Simulation summary

[binary-encounter-Bethe (BEB) theory on G0W0 levels//ωB97X-D3(BJ)] gaseous InI, name: indium monoiodide (remark: not checked against measurements): total electron-impact ionization cross section at 70 eV = 10.5 Å², total electron-impact ionization cross section at 100 eV = 9.69 Å², total electron-impact ionization cross section at 200 eV = 7.31 Å², total electron-impact ionization cross section at 500 eV = 4.24 Å², total electron-impact ionization cross section at 1000 eV = 2.57 Å²
[binary-encounter-Bethe (BEB) theory on G0W0 levels//ωB97X-D3(BJ)] gaseous PI, name: phosphorus monoiodide (remark: not checked against measurements): total electron-impact ionization cross section at 70 eV = 9.32 Å², total electron-impact ionization cross section at 100 eV = 8.44 Å², total electron-impact ionization cross section at 200 eV = 6.04 Å², total electron-impact ionization cross section at 500 eV = 3.27 Å², total electron-impact ionization cross section at 1000 eV = 1.92 Å²
[binary-encounter-Bethe (BEB) theory on G0W0 levels//ωB97X-D3(BJ)] gaseous RhCl(CO)3, name: tricarbonylchlororhodium (remark: not checked against measurements): total electron-impact ionization cross section at 70 eV = 18.0 Å², total electron-impact ionization cross section at 100 eV = 18.0 Å², total electron-impact ionization cross section at 200 eV = 15.0 Å², total electron-impact ionization cross section at 500 eV = 9.15 Å², total electron-impact ionization cross section at 1000 eV = 5.64 Å²
[binary-encounter-Bethe (BEB) theory on G0W0 levels//ωB97X-D3(BJ)] gaseous SnMeBr, name: bromo(methyl)tin (remark: not checked against measurements): total electron-impact ionization cross section at 70 eV = 12.4 Å², total electron-impact ionization cross section at 100 eV = 11.4 Å², total electron-impact ionization cross section at 200 eV = 8.35 Å², total electron-impact ionization cross section at 500 eV = 4.61 Å², total electron-impact ionization cross section at 1000 eV = 2.72 Å²
[binary-encounter-Bethe (BEB) theory on G0W0 levels//ωB97X-D3(BJ)] gaseous SeH(SiMe3), name: hydrido(trimethylsilyl)selenium (remark: not checked against measurements): total electron-impact ionization cross section at 70 eV = 18.1 Å², total electron-impact ionization cross section at 100 eV = 17.1 Å², total electron-impact ionization cross section at 200 eV = 12.9 Å², total electron-impact ionization cross section at 500 eV = 7.28 Å², total electron-impact ionization cross section at 1000 eV = 4.34 Å²
[binary-encounter-Bethe (BEB) theory on G0W0 levels//ωB97X-D3(BJ)] gaseous PbS2, name: lead disulfide (remark: not checked against measurements; too low, as an outer core shell is left out): total electron-impact ionization cross section at 70 eV = 12.2 Å², total electron-impact ionization cross section at 100 eV = 11.1 Å², total electron-impact ionization cross section at 200 eV = 7.99 Å², total electron-impact ionization cross section at 500 eV = 4.35 Å², total electron-impact ionization cross section at 1000 eV = 2.55 Å²
[binary-encounter-Bethe (BEB) theory on G0W0 levels//ωB97X-D3(BJ)] gaseous PCl2(NHtBu), name: (tert-butylamino)dichlorophosphine (remark: not checked against measurements): total electron-impact ionization cross section at 70 eV = 24.1 Å², total electron-impact ionization cross section at 100 eV = 23.2 Å², total electron-impact ionization cross section at 200 eV = 18.1 Å², total electron-impact ionization cross section at 500 eV = 10.4 Å², total electron-impact ionization cross section at 1000 eV = 6.27 Å²
[binary-encounter-Bethe (BEB) theory on G0W0 levels//ωB97X-D3(BJ)] gaseous Ta(NtBu)Br3, name: tribromo(tert-butylimido)tantalum (remark: not checked against measurements): total electron-impact ionization cross section at 70 eV = 30.8 Å², total electron-impact ionization cross section at 100 eV = 29.4 Å², total electron-impact ionization cross section at 200 eV = 22.6 Å², total electron-impact ionization cross section at 500 eV = 13.0 Å², total electron-impact ionization cross section at 1000 eV = 7.78 Å²
[binary-encounter-Bethe (BEB) theory on G0W0 levels//ωB97X-D3(BJ)] gaseous VCl2, name: vanadium dichloride (remark: not checked against measurements): total electron-impact ionization cross section at 70 eV = 10.6 Å², total electron-impact ionization cross section at 100 eV = 10.3 Å², total electron-impact ionization cross section at 200 eV = 8.17 Å², total electron-impact ionization cross section at 500 eV = 4.83 Å², total electron-impact ionization cross section at 1000 eV = 2.94 Å²
[binary-encounter-Bethe (BEB) theory on G0W0 levels//ωB97X-D3(BJ)] gaseous InMe2(O2CH), name: (formato)dimethylindium (remark: not checked against measurements): total electron-impact ionization cross section at 70 eV = 15.7 Å², total electron-impact ionization cross section at 100 eV = 15.7 Å², total electron-impact ionization cross section at 200 eV = 13.0 Å², total electron-impact ionization cross section at 500 eV = 7.99 Å², total electron-impact ionization cross section at 1000 eV = 4.94 Å²
[binary-encounter-Bethe (BEB) theory on G0W0 levels//ωB97X-D3(BJ)] gaseous GeCl3(Me-amd), name: trichloro(N,N'-dimethylacetamidinato)germane (remark: not checked against measurements): total electron-impact ionization cross section at 70 eV = 28.7 Å², total electron-impact ionization cross section at 100 eV = 27.7 Å², total electron-impact ionization cross section at 200 eV = 21.6 Å², total electron-impact ionization cross section at 500 eV = 12.5 Å², total electron-impact ionization cross section at 1000 eV = 7.50 Å²
[binary-encounter-Bethe (BEB) theory on G0W0 levels//ωB97X-D3(BJ)] gaseous Si(iBu)F2, name: difluoro(isobutyl)silicon (remark: not checked against measurements): total electron-impact ionization cross section at 70 eV = 16.0 Å², total electron-impact ionization cross section at 100 eV = 15.9 Å², total electron-impact ionization cross section at 200 eV = 13.1 Å², total electron-impact ionization cross section at 500 eV = 7.87 Å², total electron-impact ionization cross section at 1000 eV = 4.82 Å²
[binary-encounter-Bethe (BEB) theory on G0W0 levels//ωB97X-D3(BJ)] gaseous MoSCl, name: chlorosulfidomolybdenum (remark: not checked against measurements): total electron-impact ionization cross section at 70 eV = 12.9 Å², total electron-impact ionization cross section at 100 eV = 12.2 Å², total electron-impact ionization cross section at 200 eV = 9.36 Å², total electron-impact ionization cross section at 500 eV = 5.35 Å², total electron-impact ionization cross section at 1000 eV = 3.21 Å²
[binary-encounter-Bethe (BEB) theory on G0W0 levels//ωB97X-D3(BJ)] gaseous InMe3(CO), name: carbonyltrimethylindium (remark: not checked against measurements): total electron-impact ionization cross section at 70 eV = 17.6 Å², total electron-impact ionization cross section at 100 eV = 17.2 Å², total electron-impact ionization cross section at 200 eV = 13.9 Å², total electron-impact ionization cross section at 500 eV = 8.33 Å², total electron-impact ionization cross section at 1000 eV = 5.11 Å²
[binary-encounter-Bethe (BEB) theory on Hartree-Fock orbitals with an ωB97M-V threshold] gaseous Sc(OH)(OiPr)2, name: hydroxodiisopropoxoscandium (remark: not checked against measurements): total electron-impact ionization cross section at 70 eV = 23.5 Å², total electron-impact ionization cross section at 100 eV = 23.5 Å², total electron-impact ionization cross section at 200 eV = 19.3 Å², total electron-impact ionization cross section at 500 eV = 11.6 Å², total electron-impact ionization cross section at 1000 eV = 7.10 Å²
[binary-encounter-Bethe (BEB) theory on Hartree-Fock orbitals with an ωB97M-V threshold] gaseous PH2(NiPr2), name: (diisopropylamino)phosphine (remark: not checked against measurements): total electron-impact ionization cross section at 70 eV = 22.1 Å², total electron-impact ionization cross section at 100 eV = 21.4 Å², total electron-impact ionization cross section at 200 eV = 16.9 Å², total electron-impact ionization cross section at 500 eV = 9.81 Å², total electron-impact ionization cross section at 1000 eV = 5.92 Å²